{"formula": "MgHo2Si2", "sg": "No. 127", "xc": "DFT-r2SCAN", "formation energy from the elements [eV per atom]": -0.78}
{"formula": "scheelite-type calcium molybdenum oxide", "xc": "DFT-HSE06", "total magnetic moment per atom [μB/atom]": 0.00}
{"formula": "Gd3NCl6", "sg": "P-1", "xc": "DFT-r2SCAN", "formation energy from the elements [eV per atom]": -2.50}
{"formula": "Y2Ba4O7", "sg": "No. 14", "xc": "DFT-HSE06", "calculated min. direct gap [eV]": 4.54}
{"formula": "Zr2O(PO4)2", "sg": "Cmce", "xc": "DFT-r2SCAN", "formation energy from the elements [eV per atom]": -3.09}
{"formula": "SiS2 (silicon(IV) sulfide)", "sg": "No. 14", "xc": "r²SCAN+rVV10", "total magnetic moment per atom [μB/atom]": 0.00}
{"formula": "SnSb2Te4 (11-20)", "sg": "No. 160", "xc": "r²SCAN+rVV10", "γ_surf [J m⁻²]": 0.50}
{"formula": "BiAsSe3 (0001)", "sg": "No. 160", "xc": "band alignment in G0W0 (on r²SCAN's bands)", "G₀W₀ ionisation potential (IP) [eV]": 5.91, "G0W0 electron affinity [eV]": 5.38, "G0W0 driving force for photocatalytic hydrogen evolution at pH 7 [eV]": -1.36, "E(O2/H2O) − E_VBM (G0W0, pH 7) [eV]": 0.65, "limiting overpotential available for splitting neutral water at the most stable facet from one-shot GW [eV]": -1.36}
{"formula": "NiScB2", "sg": "No. 62", "xc": "DFT-r2SCAN", "surface energy γ of the lowest-energy face in its most stable termination [J m⁻²]": 2.02, "work function of the most stable termination of the lowest-energy surface [eV]": 3.96}
{"formula": "Cd2MgTe3", "sg": "No. 9", "xc": "HSEsol", "formation energy from the elements [eV per atom]": -0.70}
{"formula": "ordered Hg0.2Zn0.8S", "sg": "No. 82", "xc": "a search for surface states (r²SCAN+rVV10)", "remark": "may differ on a face or cut of like energy", "calculated in-gap extent of unoccupied surface states below the bulk CBM [eV]": 0.00, "calculated energy by which filled surface states extend into the bandgap [eV]": 0.02, "calculated combined extension of occupied and unoccupied surface states into the gap [eV]": 0.02}
{"formula": "Sn2Te3", "sg": "No. 62", "xc": "DFT-HSE06", "calculated VBM–CBM gap [eV]": 0.06}
{"formula": "BiLiO2 (001)", "sg": "No. 129", "xc": "HSE06, as a correction to r²SCAN+rVV10", "remark": "the crystal distorts in a learned potential", "HSE06 ionization potential of the most stable surface [eV]": 4.60, "depth of the HSE06 conduction band minimum below the vacuum level [eV]": 3.17}
{"formula": "Al2MgSe4", "sg": "No. 166", "xc": "the RPA on parting layers (on PBEsol's orbitals, with r²SCAN+rVV10's spacing and relaxation)", "RPA interlayer binding energy [meV/Å²]": 10.3}
{"formula": "Hf6N5 (021)", "sg": "No. 12", "xc": "the study of adsorption in HSE06 (starting from r²SCAN's structures)", "DFT-HSE06 adsorption energy of atomic hydrogen [eV]": -1.35}
{"formula": "Pt2YSi (101)", "sg": "No. 62", "xc": "DFT-r2SCAN", "electron work function [eV]": 3.05}